According to ωB97X-D3(BJ), the transition state for MoF6 + C6H5OH → Mo(OC6H5)F5 + HF in the gas phase (singlet path; second reactant: a molecular model of a phenolic hydroxyl; surface modeled: an oxidised carbon mask, or a resist) has an abs(ν_imag) of 357 1/cm and a Hirshfeld fragment charge (first reactant) of -0.06 e.
At the transition-state theory on optB88-vdW//r2SCAN+rVV10 level, the reaction O-H* + Hf(MeCp)2Me2 → O-Hf(MeCp)2Me* + CH4 (Hf(MeCp)2Me2 = dimethylbis(methylcyclopentadienyl)hafnium) at a full inhibitor layer of aniline (bound by aniline + OH* → C6H6N* + H2O; 4.2 per nm²), less one molecule per cell, on amorphous HfO2 with 6.7 OH/nm² (1.19 nm² cell, gas at 10 Pa) (remark: not checked against measurements; a surface atom is drawn up, over an unknown barrier; an unconfirmed saddle; one patch of a glass that a learned potential made; with estimated vibrations) shows a log10 of the first-order rate constant for reaction of the adsorbed species, in s⁻¹, at 250 °C of -7.6.
At the r2SCAN on HSE06 geometries level, Al on Ga's site next to a vacancy of Ga in InGaZnO4 (P2/m) (Ga and Zn ordered in rows, charge -2, spin 1/2, about Cs symmetry, nucleus: In with 6 O at 2.15 to 2.23 Å, 4.4 Å from the atom with the most spin, mean of 2 alike) (remark: the isotropic part lacks core polarization) shows an isotropic part of the ¹¹⁵In hyperfine interaction of -14.0 MHz and a ¹¹⁵In anisotropic HF coupling A_aniso (A∥ = A_iso + 2A_aniso) of 0.54 MHz.
At the PBE0-D3(BJ) on r2SCAN+rVV10 geometries level, one H2O molecule in a-HfAl2O5 (at one cell's lowest site, centred 0.94 Å from the nearest atom of the undisturbed glass, closest contact H to O 1.38 Å) (remark: not checked against measurements; a learned potential made the glass; bonds of the glass change; for the intact gas, which may also react with the glass; counted from a lower form of the glass) shows a solution energy (relative to the free gas, negative if bound) of -0.66 eV.
According to PBEsol ΔSCF on r2SCAN+rVV10 geometries, a Cl atom (bonded to B, and to Ni of the surface) of intact adsorbed BCl3 on bare (010) surface of NiSi (space group Pnma, b < a and b < c) (coverage 0.89 per nm²) (remark: not checked against measurements; the thin slab distorts; the surface is metastable, as it has a lower form; at best metastable, as a reacted form is lower) has a BE(Cl 2p3/2) + Φ(adsorbate-free surface) − BE(Cl 2p3/2, Cl bonded to B in BCl3 gas) of -2.85 eV.
According to PBEsol ΔSCF on HSE06 geometries, an O atom (bonded to 2 Si at 1.63 Å with an angle of 163°; 3.3 Å from the defect's centre; 2.2 Å into the amorphous SiO2 from the interface) at a Si dangling bond (backed by three Si) with added F (charge 0; at the interface) in a stack of SiO2 film on the Si(001) substrate (remark: atoms' shifts narrowly missed their lab check; one small model of the interface) has an O 1s core-level shift relative to the same atom in the defect-free structure of -0.09 eV, an initial-state O 1s binding energy shift relative to the same atom in the defect-free structure of -0.18 eV and a final-state term of ΔEB(O 1s) relative to the same atom in the defect-free model of 0.09 eV.
According to r2SCAN+rVV10, the band of the twist of NH2 bonded to two Si (mixed with the Mo-N stretch of N bonded to Mo and Si; one mode per cell) at the reacting site before the step N-MoF5* + NH3 → N-MoF4(NH2)* + HF (earlier: MoF6 binds at N-H and loses F as HF; one surface proton had also moved) on β-Si3N4(0001) (NH2: 6.0 nm⁻², NH: 6.0 nm⁻²) (1.5 nm² cell) (remark: not checked against measurements) has an infrared intensity I⊥ (per cell, field perpendicular to the surface plane) of 46 km/mol.
According to ωB97M-V//ωB97X-D3(BJ), gaseous Pt(OH)2⁺ (doublet, cation of: dihydroxoplatinum) (remark: a ground state's spin is unsure) has a quartet-state electronic energy with respect to the doublet state of 0.04 eV.
At the r2SCAN+rVV10 level, a freestanding (112)-oriented tetragonal Hf0.5Zr0.5O2 (P42/nmc) thin film with a thickness of 16 cation layers (indexed on a 3.6 × 3.6 × 5.2 Å cell, Hf and Zr in alternate planes, bare) (remark: not checked against measurements; it may have no barrier to the lower form; only metastable; the k-mesh can miss a band edge) shows an ionisation energy I (mean of top and bottom faces) of 6.53 eV, a mean electron affinity of the two faces of 2.42 eV and a calculated electronic band gap (counting any surface states) of 4.1 eV.
According to r2SCAN+rVV10, polar o-Hf0.5Zr0.5O2 with 6.25% of the cations replaced by Ba and 3.12% of the O sites left vacant as compensation (stress-free, one quasi-random Hf15Zr15Ba2O62 cell, lowest unconstrained path found for polarization reversal in 32 formula units) (remark: not checked against measurements; the path passes a structure below both polar states) has an activation barrier for ferroelectric switching of 22.2 meV per formula unit.
According to HISS, interstitial O2 in an amorphous In–Ga–Zn oxide with atomic ratio In:Ga:Zn = 1:1:4 (at a site beside a void where it rests at charge 0 as a triplet O2 molecule, with O bonded to Zn at 2.44 Å, and O bonded to no metal) (remark: a learned potential made the glass; not checked against measurements, and a related check on crystals missed; one site in one model) has a (2-/0) CTL below the CBM of 1.20 eV, a (-/0) CTL below the CBM of 1.56 eV and a (2-/-) CTL below the CBM of 0.84 eV.
At the PBEsol + dilute-defect thermodynamics with r2SCAN vibrations level, interstitial Al in Al3Li (Pm-3m) (Al-Al dumbbell on Al's site, oriented about ⟨001⟩) (remark: not checked against measurements) shows a lg cd at thermal equilibrium, 400 °C, stoichiometric material, cd per lattice site of -17.2, a log10 of the equilibrium defect site fraction (per lattice site) at 400 °C, 0.2 at.% Al excess of -17.2 and a log10 of the equilibrium defect site fraction (per lattice site) at 400 °C, 0.2 at.% Li excess of -17.3.